{"formula": "adsorbate-free Mo(110)", "case": "Si atom (in SiH3; bonded to 3 H, and to 3 Mo of the surface) of the adsorbed product of the step SiH3(NiPr2) → SiH3* + NiPr2*, coverage 0.89 per nm²", "xc": "RPBE ΔSCF on r2SCAN+rVV10 geometries", "remark": "its lab check passed, but had no case like this; the product may have lower forms", "E_B(Si 2p3/2) (E_F = 0, calibrated to one experimental line) [eV]": 99.75}
{"formula": "aluminum–N(CH3)3 fragment on the Al/Ni-terminated NiAl(110) surface", "xc": "rev-vdW-DF2", "remark": "this method missed its lab check", "formation energy taking Al(s), CH4(g), NH3(g) and H2(g) as the reference states [eV]": 1.42}
{"formula": "a-HfO2 functionalized with OH at 6.7 groups/nm²", "case": "C atom (bonded to 3 H and Si; one of 2 alike) of intact adsorbed SiMe2(NMe2)2, coverage 0.84 per nm²", "xc": "HSE06 ΔSCF on r2SCAN+rVV10 geometries", "remark": "not checked against measurements; one small patch, and a learned potential made the glass", "C 1s CLS (ref.: C bonded to 3 H and 1 Si in BDMADMS gas) [eV]": -0.90}
{"formula": "C-substituted Si3Ge (P-4m2, 2.08% of Si atoms replaced, dopant density 7.5×10²⁰ cm⁻³)", "case": "ordered alloy, periodic array of neutral dopants, site beside 4 Si, at the undoped r2SCAN lattice, site symmetry -42m, no spin-orbit coupling", "xc": "HSE06 on r2SCAN geometries", "remark": "not checked against measurements", "computed E_g (undoped host) [eV]": 0.907}
{"formula": "unpassivated clean GaAs(110) surface", "case": "reaction Te (adatom) + As (top layer) → Te (top layer) + As (adatom) (an adatom's exchange into the top layer), 1.35 nm² cell", "xc": "transition-state theory on rev-vdW-DF2//r2SCAN+rVV10", "remark": "not checked against measurements; a spin crossing wasn't calculated; its electronic state is in doubt", "base-10 logarithm of the barrier-crossing rate constant in s⁻¹ at 400 °C": 5.1, "base-10 logarithm of the barrier-crossing rate constant in s⁻¹ at 550 °C": 6.6, "base-10 logarithm of the barrier-crossing rate constant in s⁻¹ at 700 °C": 7.5}
{"formula": "the gas-phase reaction SiI2 → SiI + I", "xc": "rev-vdW-DF2//PBE0-D3(BJ)", "reaction enthalpy Δ_rH at T = 298 K [kJ/mol]": 275.4}
{"formula": "low-density amorphous structure of InGaZnO4 at 5.53 grams per cubic centimetre", "case": "In atom (neighbours O at 2.02, 2.11, 2.12, 2.13 and 2.21 Å; nearest metal Ga at 3.01 Å; 2.69 Å from the defect) at interstitial H (charge 0; as H on metal; nearest metals In at 2.1 Å, In at 2.7 Å, In at 2.8 Å, Zn at 3.0 Å and In at 3.4 Å)", "xc": "LAK on r2SCAN geometries", "remark": "a learned potential made the glass; this form is never the stable one in HSE06", "s-channel spin population in the atom's projector augmented-wave sphere [electrons]": -0.005, "n_p↑ − n_p↓ within the atomic PAW sphere [electrons]": -0.006, "d component of the site-projected spin magnetisation (PAW sphere) [electrons]": -0.001}
{"formula": "supported Al_5 cluster on a graphene sheet", "case": "lowest form found, unreacted with the surface", "xc": "rev-vdW-DF2", "remark": "the same calculation in r2SCAN+rVV10 missed its lab check; a larger cell may hold a lower, longer shape", "binding energy per atom relative to isolated adatoms (positive = bound) [eV]": 0.73, "energy required to detach a single atom from the cluster onto the bare surface as an isolated adatom [eV]": 1.60, "formation energy per atom with respect to bulk metal [eV]": 1.52, "per-atom atomisation energy of the adsorbed cluster into gas-phase atoms, leaving the clean slab [eV]": 1.83, "splitting energy into 3-atom + 2-atom adsorbed clusters [eV]": 2.63}
{"formula": "dissociative electron attachment to gas-phase GaH2(NH2) forming NH2⁻ and GaH2", "xc": "PBE0-D3(BJ)//ωB97X-D3(BJ)", "remark": "not checked against measurements", "minimum energy thermochemically required for the reaction at 0 K [eV]": 3.31}
{"formula": "dissociation of GeBr3I into GeBr3 and I in the gas phase", "xc": "r2SCAN-D4//ωB97X-D3(BJ)", "remark": "not checked against measurements", "energy required to break the bond at T = 0 K [eV]": 2.31}
{"formula": "amorphous In-Ga-Zn-O (In:Ga:Zn = 1:4:1)", "case": "In atom (bonded to 5 O at 2.05 to 2.46 Å), defect-free, quenched sample 1", "xc": "LAK on r2SCAN geometries", "remark": "such values missed their lab check, which had only other elements; a learned potential made the glass", "¹¹⁵In quadrupolar coupling constant C_Q [MHz]": 196}
{"formula": "wurtzite OZn", "sg": "P63mc", "case": "N_O-N_O, charge -1, spin 1/2, about Cs symmetry, nucleus: Zn with 1 N at 1.93 Å and 3 O at 2.00 to 2.02 Å, 1.93 Å from the atom with the most spin", "xc": "PBEsol on HSE06 geometries", "remark": "the isotropic part lacks core polarization", "a_iso(⁶⁷Zn) [MHz]": -12.9, "⁶⁷Zn dipolar hyperfine coupling T (A∥ = a_iso + 2T) [MHz]": 1.84}